orthorhombic iridium monosilicide [Pnma, No. 62], fluorine interstitial defect, most stable site, F takes a site of Si and pushes that atom out, F next to 1 Si and 1 Ir, host Si displaced off the lattice sites; r2SCAN meta-GGA; minimum F-Si distance 1.68 angstrom; minimum F-Ir distance 2.15 angstrom; F–vacancy distance (vacancy on the nearest ideal Si site) 0.65 angstrom